Computed values

crystal  space group  method  energy of formation [eV per atom]
tetragonal ScAg2Zn  P4mm  r2SCAN+D3(BJ)  -0.2